Computed values

| compound | system | functional | remark | Al 2p3/2 XPS binding energy referred to the vacuum level of the surface before adsorption and calibrated to a single measured peak [eV] |
|---|---|---|---|---|
| non-crystalline Al<sub>2</sub>O<sub>3</sub> carrying 7.2 fluorine atoms per nm² of surface | surface Al atom (bonded to F and 4 O, and to F of the adsorbate; 1.7 Å below the adsorbate-free surface's top heavy atom) beside intact adsorbed HF, coverage 0.90 per nm² | r2SCAN ΔSCF on r2SCAN+rVV10 geometries | its lab check passed, but had no case like this; one small patch, and a learned potential made the glass; the surface is metastable, as it has a lower form; its calibration, in a metal, may not carry over; at best metastable, as a reacted form is lower; a bond of the surface opens | 82.13 |